Computed values

crystal; symmetry; theory; remark; calculated binding energy of the exciton that the optical gap counts [eV]
InS; #58; the Wannier-Mott model (on r2SCAN's masses and permittivity); by the Wannier-Mott model; 0.06
rhombohedral Al4C3; -; the Wannier-Mott model (on r2SCAN's masses and permittivity); by the Wannier-Mott model; 0.06
YMoB4; #55; the Wannier-Mott model (on r2SCAN's masses and permittivity); by the Wannier-Mott model; 0.00
CdSiAsP; I212121; the Wannier-Mott model (on r2SCAN's masses and permittivity); by the Wannier-Mott model; 0.02
FeSi-type RuSi; #198; the Wannier-Mott model (on r2SCAN's masses and permittivity); by the Wannier-Mott model; 0.01
β-Zr2N2S; -; the Wannier-Mott model (on r2SCAN's masses and permittivity); by the Wannier-Mott model; 0.06
ordered In0.25Al0.75As; #215; the Wannier-Mott model (on r2SCAN's masses and permittivity); by the Wannier-Mott model; 0.02
MgAl2GeN4; #121; the Wannier-Mott model (on r2SCAN's masses and permittivity); by the Wannier-Mott model; 0.16
alacranite (As8S9); -; the Wannier-Mott model (on r2SCAN's masses and permittivity); by the Wannier-Mott model; 0.21
ordered MgTe0.8S0.2; #119; the Wannier-Mott model (on r2SCAN's masses and permittivity); by the Wannier-Mott model; 0.10
Ag3Hg2In3Te8; P-4; the Wannier-Mott model (on r2SCAN's masses and permittivity); by the Wannier-Mott model; 0.00
defect chalcopyrite ZnGa2Te4; #82; the Wannier-Mott model (on r2SCAN's masses and permittivity); by the Wannier-Mott model; 0.02
Ba4Hf3S10; I4/mmm; the Wannier-Mott model (on r2SCAN's masses and permittivity); by the Wannier-Mott model; 0.05
ordered Cd0.25Zn0.75Se; #215; the Wannier-Mott model (on r2SCAN's masses and permittivity); by the Wannier-Mott model; 0.03
LiAlTe2; I-42d; the Wannier-Mott model (on r2SCAN's masses and permittivity); by the Wannier-Mott model; 0.09
Zn3Al2SeS5; #146; the Wannier-Mott model (on r2SCAN's masses and permittivity); by the Wannier-Mott model; 0.12